crystal & symmetry & case & functional & remark & result \\
\hline
tetragonal NaHgPS₄ & No. 82 & - & r²SCAN+rVV10 & - & formation energy -0.59 eV per atom \\
tetragonal Mg₄Pt₃In & No. 123 & - & r2SCAN & - & volume 16.8 Å³ per atom \\
monoclinic Ti₂Nb₂C₃ & No. 12 & - & PBEsol & - & density of states within about 0.2 eV of the Fermi level 0.377 states/eV per atom \\
cubic TiRh₇ & No. 225 & -2% (110) biaxial strain & r2SCAN & doubtful & energy relative to the unstrained cell 20.47 meV/atom \\
RhCo3Al4 & P4/mmm & +1.5% uniaxial strain along [001] & PBEsol & - & volume 11.8 Å³ per atom \\
tetragonal HfMn₂Ag₃ & No. 123 & - & PBEsol & - & density of states within about 0.4 eV of the Fermi level 0.764 states/eV per atom; highest zone-centre vibration of the computed cell 210.4 cm⁻¹; largest spin moment on one atom 3.876 μB \\
Ba5Bi2OS & P4/mmm & - & HSE06 & - & theoretical band gap 1.06 eV \\
orthorhombic MoNi₃Ge₂Si₂ & No. 38 & - & LDA & - & theoretical band gap 0.00 eV \\
orthorhombic CaInSn₄ & No. 71 & - & SCAN+rVV10 & - & density of states within about 0.2 eV of the Fermi level 0.461 states/eV per atom \\
tetragonal Ta₄MoIr₃ & No. 139 & - & r²SCAN+SOC & - & density of states within about 0.2 eV of the Fermi level 0.882 states/eV per atom \\
trigonal Ge₆SSeTe₄ & No. 164 & - & MACE-MPA-0 (machine-learned potential) & - & lowest optical phonon at the zone centre (negative if imaginary) -85.83 cm⁻¹ \\
monoclinic GaAl₅P₄N₂ & No. 8 & - & r2SCAN & - & hole mass (harmonic mean over directions) 0.632 m_e \\